- polar orthorhombic HfO₂ (Pca2₁, no. 29), Nb_Hf: r²SCAN Bader charge of the Nb atom (defect charge +1) 2.89 e, Bader charge of the Nb atom (defect charge 0) 2.52 e, Bader charge of the Nb atom (defect charge -1) 2.10 e, Bader charge of the Nb atom (defect charge -4) 1.20 e, Bader charge of the Nb atom (defect charge -5) 1.04 e